First-principles data

ordered MnFe2Al1.5In1.5 (I4/mmm) was studied in DFT-HSE06, where its magnetization M equals 1.61 μB per atom.
ordered In0.4Al0.6As (I-4m2) (under 2 GPa pressure) was studied in DFT-PBEsol (remark: without LO-TO splitting), where its highest phonon wavenumber at q = 0 (without LO–TO splitting) equals 375 cm⁻¹.
Within r2SCAN+D4, ordered Ga0.5Al0.5P0.25As0.75 (Fmm2) (biaxially strained by +1.5% in the (001) plane) is found to have a volume of 22.3 Å³/atom.
ordered MgGe2Te1.5Se1.5 (Cm) was studied in DFT (LDA) (remark: doubtful: it includes the strain energy of another functional's geometry), where its heat of formation equals -0.41 eV per atom.
HfNb2C3 (P-3m1) was studied in HSE12s, where its calculated electronic band gap equals 0.00 eV.
Within r2SCAN+SOC, Cs2ThPbS4 (P2/m) is found to have a volume of 32.3 Å³/atom.
Ge2SnTe4 (C2/m) was studied in rev-vdW-DF2, where its calculated electronic band gap equals 0.00 eV.
Cs2KBr3 (P-3m1) was studied in DFT-PBEsol, where its volume equals 42.6 Å³/atom.
EuSc2O4I (P4/mmm) was studied in DFT-HSE06, where its maximum local spin moment equals 5.988 Bohr magnetons.
Y2Zn2NiPtGe4 (C222) was studied in BEEF-vdW, where its DOS near EF (about ±0.4 eV) equals 0.255 states/eV per atom and its excess enthalpy over a mechanical mixture of I-4m2 YZnNiGe2 and I-4m2 YZnPtGe2 equals -4.702 meV/atom.
Within DFT-PBEsol, RuIn3 (P4_2/mnm) ((110) biaxial strain, ε∥ = +2%, ε⊥ = 0) (remark: without LO-TO splitting) is found to have a highest phonon wavenumber at q = 0 (without LO–TO splitting) of 241 cm⁻¹.
Within DFT-PBEsol, chalcopyrite BeGeAs2 is found to have a heat of formation of -0.16 eV per atom.
Within DFT-PBEsol, Sc2GaAl (Pmma) is found to have a bulk elastic modulus of 82 GPa.
Sr3Sc2O5Te (P4/mmm) was studied in SevenNet-l3i5 (machine-learned potential), where its Hill shear modulus equals 35.89 GPa, its Young's modulus (Voigt–Reuss–Hill average) equals 93.63 GPa, its elastic stiffness constant C11 equals 145.8 GPa, its elastic stiffness constant C12 equals 92.76 GPa, its elastic stiffness constant C13 equals 46.15 GPa and its elastic stiffness constant C33 equals 95.08 GPa.
K2PdH6 (Fm-3m) (lattice parameters set to Rb2PdH6 values) was studied in DFT-r2SCAN (remark: without LO-TO splitting), where its highest phonon wavenumber at q = 0 (without LO–TO splitting) equals 1951 cm⁻¹.
Within DFT-r2SCAN, Li3TaSe2Te2 (Cmm2) (+0.75% uniaxial strain along [010]) is found to have a volume of 33.6 Å³/atom.
Within DFT-PBEsol, Sn2GePb5 (Cmm2) (+3% biaxial strain in the (001) plane) is found to have a DOS near EF (about ±0.2 eV) of 0.240 states/eV per atom, a strain energy of 6.793 meV/atom and an average in-plane stress (tensile positive) of 0.997 GPa.
Within rigid-ion Morse (force field), zinc metasilicate (R3c) is found to have a bulk elastic modulus of 190 GPa. Experimentally, ZnSiO3 (ilmenite) has a bulk modulus of 216 GPa (K' assumed 4, static compression XRD).
ScBr2I (C2/m) was studied in sX-LDA, where its hole conductivity effective mass (directional harmonic mean) equals 0.662 mₑ.
BeZn5Se6 (P3m1) was studied in PET-MAD-S 1.6 (machine-learned potential), where its heat of formation equals -0.86 eV per atom.
Within rVV10, MgGeTe2 (P6_3mc) is found to have a heat of formation of -0.37 eV per atom.
LaY2In3 (P4/mmm) was studied in DFT-r2SCAN, where its bulk elastic modulus equals 58 GPa.
SrMn2NAs (Cmcm) was studied in WC, where its magnetization M equals 0.00 μB per atom.
BaMg2As2 (I4/mmm) (lattice parameters set to BaMg2P2 values) was studied in DFT (LDA), where its calculated minimum direct energy gap equals 0.540 eV.
Within DFT-PBEsol, InAl2P2Sb (I-4m2) (remark: doubtful) is found to have a static k value of 12.9.
Within DFT-r2SCAN, Au3AlGa2Se6 (C2/m) (remark: doubtful: the cells may differ in a second way, such as a distortion that only some of them made, so their differences needn't come from the stated change) is found to have an excess enthalpy over a mechanical mixture of R-3m AuAlSe2 and R-3m AuGaSe2 of 0.767 meV/atom.
HfFePt2 (P4/mmm) was studied in PBEsol+DMFT, where its largest paramagnetic-state d-shell local moment at long times equals 1.891 Bohr magnetons and its max. instantaneous d moment equals 2.361 Bohr magnetons.
K2Ca2BiAs (P4mm) (+0.75% biaxial strain in the (001) plane) was studied in DD-r2SCANH, where its calculated minimum direct energy gap equals 2.238 eV.
ordered Mg0.75Zn0.25Se (R-3m) (under 10 GPa pressure) was studied in PET-OMat-S (machine-learned potential), where its direction-averaged lattice contribution to the thermal conductivity at 300 K equals 4.153 W/mK, its 300 K lattice thermal conductivity (LTC) transverse to the c axis equals 3.994 W/mK, its c-axis component of the lattice thermal conductivity tensor at 300 K equals 4.473 W/mK and its mean phonon thermal conductivity κph at 300 K, excluding phonon-isotope scattering equals 4.241 W/mK.
Ca4ZnSe5 (I-4m2) was studied in WC, where its volume equals 31.4 Å³/atom.
Within HSE06+D3, carbon oxysulfide (R3m) is found to have a volume of 22.9 Å³/atom.
Cu4Si2Te5S (Cm) was studied in DFT-r2SCAN, where its DOS near EF (about ±0.4 eV) equals 0.246 states/eV per atom, its highest Gamma-point phonon wavenumber of the calculated cell equals 362.1 cm⁻¹ and its excess enthalpy over a mechanical mixture of Imm2 Cu2SiS3 and Imm2 Cu2SiTe3 equals 47.54 meV/atom.